Q: What does DFT (r2SCAN) give for germanium substituting for aluminum in ordered W1.5Mo1.5Al (space group R32, no. 155) (sublattice concentration 1/8)?
A: The substitution energy E_sub is 0.5 eV.

Q: What does DFT (r2SCAN) give for zirconium substituting for tantalum (11-fold site) in Ta5Cu4Ge4 (space group P-1, no. 2) (sublattice concentration 1/10)?
A: The unit cell dimension a is 3.678 Å, the b-axis lattice constant is 7.508 Å, the cell parameter along the c axis is 7.502 Å, the average distance from the dopant site to its 11 nearest neighbors is 2.886 Å and the relative variation of the volume per atom is 1.147 %.

Task: estimate the PET-OMat-S (machine-learned potential) result for Cs2SrSn2S4 (space group C2/m, no. 12).
Answer: mean atomic volume 34 Å^3/atom

Q: What does r²SCAN-L give for the (100) facet of Ba3Pd7In2 (space group C2/m, no. 12) (film 9.4 angstroms in thickness)?
A: The density of states within about 0.2 eV of the Fermi energy is 0.483 states/eV per atom.

Task: estimate the DFT (r2SCAN) result for CaCoGa4 (space group Cmcm, no. 63).
Answer: ΔH_f -0.3 eV per atom

Task: estimate the r²SCAN+SOC result for Mg3Sc4Ru (space group P4/mmm, no. 123) (remark: doubtful: it includes the strain energy of another functional's geometry).
Answer: ΔH_f -0.2 eV per atom

Q: What does DFT (r2SCAN) give for the (010) facet of ordered In1.5Ga0.5NAs (space group Cm, no. 8) (film 9.6 angstroms in thickness)?
A: The VBM depth below vacuum is 5.1 eV.

Q: What does DFT (r2SCAN) give for the (010) facet of Ta4W3 (space group Cm, no. 8) (film 6.4 angstroms in thickness)?
A: The mean NN distance is 2.613 Å, the slab thickness d between the centres of the outermost atoms is 4.848 Å and the minimum distance between any two atoms is 2.500 Å.

Task: estimate the PET-OMat-S+D3(BJ) (machine-learned potential) result for ordered Cs0.4Na0.4Li0.2Br (space group C2/m, no. 12) (remark: doubtful: the cell and its end members may not have kept one structure).
Answer: ΔE_mix vs. C2/m Cs2Li3Br5 and C2/m Cs2Na3Br5 34.29 meV per atom

Task: estimate the DFT (r2SCAN) result for the (010) facet of double perovskite La2CoMnO6 (space group P21/c, no. 14) (film 8.1 angstroms in thickness).
Answer: surface energy σ 1.4 J/m2

Q: What does r²SCAN-L give for the (110) facet of Sc3Ru2Ir (space group P4/mmm, no. 123) (film 9.0 angstroms in thickness)?
A: The calculated bandgap energy is 0.0 eV.

Q: What does DFT (LDA) give for the (100) facet of Zr2Co2Sn (space group Cmmm, no. 65) (film 3.9 angstroms in thickness)?
A: The density of states within about 0.2 eV of the Fermi energy is 0.967 states/eV per atom.